{"compound": "ZrGeO4", "space_group": "I41md", "method": "HSE06", "ρ [g/cc]": 5.706, "mean NN distance [Å]": 1.903, "unit cell dimension a [Å]": 6.556, "c [Å]": 6.170, "mean Ge-site bond distance (CN = 6) [Å]": 1.927}
{"compound": "SnGe4Si7", "space_group": "P3m1", "method": "HSE06", "heat of formation [eV per atom]": 0.07}